Simulation summary

r²SCAN gives Ba5Pb4SbO15 (C2/m) a V/N of 15.6 Å³ per atom.
r²SCAN gives V4W4Mo3(311) surface (C2/m) (terminated by V4W4Mo3 over V4W4Mo3) a vacuum work function of 4.75 eV.